Calculated properties

Q: What does PBEsol give for the band of the bend of OH bonded to Si (mixed with the Si-O stretch of OH bonded to Si; motion of the slab's own bonds; 2 modes per cell) at the reacting site before the step O-H* + SiMe3(NEt2) → O-SiMe2(NEt2)* + CH4 on hydroxylated (101) face of α-cristobalite SiO$_2$ with 4.9 OH nm⁻² present as single silanols (1.6 nm² cell) (remark: such values missed their lab check in r2SCAN+rVV10)?
A: The intensity-weighted mean harmonic frequency is 991 cm^-1.